Computed values

DFT-HSE06 run on ZnO, Sn incorporated on the Zn sublattice adjacent to Ag incorporated on the Zn sublattice (Sn_{Zn}–Ag_{Zn}) finished: M_tot (q = +2) = 1 μB, M_tot (q = +1) = 0 μB